DFT results

hafnium silicate (HfSiO₄) (Cmmm), (0 1 0) surface, film thickness 9.8 Å; DFT-LDA; EA 6.29 eV
Si₂CGe (P3m1), (112̄0) surface, film thickness 6.8 Å; r2SCAN meta-GGA; EA 4.35 eV
CaCdF₄ (R3̄m), (112̄0) surface, film thickness 7.6 Å; DFT (PBE); EA 2.90 eV
10H-lead iodide, 2D form, 3L; rev-vdW-DF2; EA 4.10 eV
BiSb₃Se₂Te₄ (Cm), 2D form, 2L; HSE06@PBE (remark: doubtful); EA 4.19 eV
indium monotelluride (InTe) (C2/m), (0 1 0) surface, film thickness 8.8 Å; DFT (PBEsol); EA 4.48 eV
orthorhombic silicon phosphide (Cmc2₁), 2D form, 2L; r2SCAN+D3(BJ); EA 3.96 eV
pyrite iron disulfide, (0 0 1) surface, film thickness 10.7 Å; DFT (PBE) (remark: doubtful); EA 3.93 eV
BiSbTe₃ (P2₁/m), 2D form, 2L; PBE+D3(BJ); EA 4.34 eV
Bi₂Sb₂SeS₅, 2D form; PBE0@PBE (remark: doubtful); EA 4.83 eV
lithium gallate (LiGaO₂) (P4₁2₁2), (0 0 1) surface, film thickness 9.6 Å; DFT-LDA; EA 4.05 eV
ZrPI, sheet; DFT (PBEsol) (remark: doubtful); EA 4.80 eV